Mg on Al's site next to Zn on Al's site in wurtzite AlN in P63mc (charge -1, spin 1/2, about Cs symmetry, nucleus: N with 3 Al at 1.85 to 1.86 Å and 1 Mg at 2.07 Å, 3.15 Å from the atom with the most spin) was studied in hybrid DFT (HSE06), where its smallest-magnitude principal value of the ¹⁴N hyperfine tensor equals 0.66 MHz, its ¹⁴N principal hyperfine coupling constant (middle by magnitude) equals 0.68 MHz, its ¹⁴N hyperfine A-tensor eigenvalue with the largest absolute value equals 9.89 MHz and its part of the ¹⁴N hyperfine constant a_iso due to core-electron spin polarization equals -2.97 MHz. K replacing Ga (K_Ga) in hexagonal GaN (charge -1, spin 1/2, about Cs symmetry, nucleus: N with 4 Ga at 1.93 to 1.96 Å, 2.81 Å from the atom with the most spin, mean of 2 alike) was studied in hybrid DFT (HSE06), where its smallest-magnitude principal value of the ¹⁴N hyperfine tensor equals 2.66 MHz, its ¹⁴N principal hyperfine coupling constant (middle by magnitude) equals 2.68 MHz, its ¹⁴N hyperfine A-tensor eigenvalue with the largest absolute value equals 9.80 MHz and its part of the ¹⁴N hyperfine constant a_iso due to core-electron spin polarization equals -2.22 MHz. Within hybrid DFT (HSE06), the Be-N pair (Be_C–N_C) in C in #227 (charge +1, spin 1, about C3v symmetry, nucleus: N with 3 C at 1.51 Å and 1 Be at 1.59 Å, part of the defect, 2.75 Å from the atom with the most spin) is found to have a smallest-magnitude principal value of the ¹⁴N hyperfine tensor of -1.31 MHz, a ¹⁴N principal hyperfine coupling constant (middle by magnitude) of -1.31 MHz, a ¹⁴N hyperfine A-tensor eigenvalue with the largest absolute value of -1.61 MHz and a part of the ¹⁴N hyperfine constant a_iso due to core-electron spin polarization of -0.19 MHz. Within hybrid DFT (HSE06), the N-vacancy pair (N_O–v_Mg) in MgO in #225 (charge -1, spin 1, about C2v symmetry, nucleus: N with 5 Mg at 2.19 to 2.24 Å, part of the defect and with the most spin) is found to have a smallest-magnitude principal value of the ¹⁴N hyperfine tensor of -25.8 MHz, a ¹⁴N principal hyperfine coupling constant (middle by magnitude) of 31.8 MHz, a ¹⁴N hyperfine A-tensor eigenvalue with the largest absolute value of 35.2 MHz and a part of the ¹⁴N hyperfine constant a_iso due to core-electron spin polarization of -39.1 MHz. Within hybrid DFT (HSE06), the B-O pair (B_N–O_N) in h-BN (at the measured lattice, charge 0, spin 1/2, about C1 symmetry, nucleus: N with 3 B at 1.44 to 1.45 Å, 3.27 Å from the atom with the most spin, the lower in isotropic coupling's size of 2 such) is found to have a smallest-magnitude principal value of the ¹⁴N hyperfine tensor of 2.30 MHz, a ¹⁴N principal hyperfine coupling constant (middle by magnitude) of 2.35 MHz, a ¹⁴N hyperfine A-tensor eigenvalue with the largest absolute value of 4.66 MHz and a part of the ¹⁴N hyperfine constant a_iso due to core-electron spin polarization of -0.63 MHz. N on O's site next to Sr on Hf's site in HfZrO4 in Pc (polar orthorhombic phase, Hf and Zr in alternate (001) planes, charge 0, spin 1/2, on the O site with 2 Hf and 1 Zr at a mean 2.11 Å, about C1 symmetry, nucleus: N with 1 O at 1.38 Å, 1 Hf at 2.17 Å, 1 Zr at 2.19 Å and 1 Sr at 2.70 Å, part of the defect and with the most spin) was studied in hybrid DFT (HSE06), where its smallest-magnitude principal value of the ¹⁴N hyperfine tensor equals -9.83 MHz, its ¹⁴N principal hyperfine coupling constant (middle by magnitude) equals -12.3 MHz, its ¹⁴N hyperfine A-tensor eigenvalue with the largest absolute value equals 107 MHz and its part of the ¹⁴N hyperfine constant a_iso due to core-electron spin polarization equals -39.3 MHz. The N-Cu pair (N_O–Cu_i) in corundum (Al2O3) (charge +2, spin 1, about C1 symmetry, nucleus: N with 4 Al at 1.90 to 2.03 Å and 1 Cu at 1.94 Å, part of the defect, 1.94 Å from the atom with the most spin) was studied in hybrid DFT (HSE06), where its smallest-magnitude principal value of the ¹⁴N hyperfine tensor equals -5.68 MHz, its ¹⁴N principal hyperfine coupling constant (middle by magnitude) equals -5.76 MHz, its ¹⁴N hyperfine A-tensor eigenvalue with the largest absolute value equals 29.1 MHz and its part of the ¹⁴N hyperfine constant a_iso due to core-electron spin polarization equals -11.0 MHz. The N-N pair (N_O–N_O) in rutile SnO2 (charge +1, spin 1/2, about C1 symmetry, nucleus: N with 1 N at 1.42 Å and 3 Sn at 2.14 to 2.23 Å, part of the defect, 1.42 Å from the atom with the most spin) was studied in hybrid DFT (HSE06) (remark: this charge is never the stable one), where its smallest-magnitude principal value of the ¹⁴N hyperfine tensor equals -7.93 MHz, its ¹⁴N principal hyperfine coupling constant (middle by magnitude) equals -8.67 MHz, its ¹⁴N hyperfine A-tensor eigenvalue with the largest absolute value equals 20.7 MHz and its part of the ¹⁴N hyperfine constant a_iso due to core-electron spin polarization equals -8.58 MHz. Within hybrid DFT (HSE06), Ag in an interstitial position (Ag_i) in β-Si3N4 in #176 (charge -2, spin 1/2, about Cs symmetry, nucleus: N with 4 Si at 1.75 to 1.93 Å, 1.92 Å from the atom with the most spin) (remark: this charge is never the stable one) is found to have a smallest-magnitude principal value of the ¹⁴N hyperfine tensor of 2.71 MHz, a ¹⁴N principal hyperfine coupling constant (middle by magnitude) of 2.71 MHz, a ¹⁴N hyperfine A-tensor eigenvalue with the largest absolute value of 15.9 MHz and a part of the ¹⁴N hyperfine constant a_iso due to core-electron spin polarization of -4.17 MHz.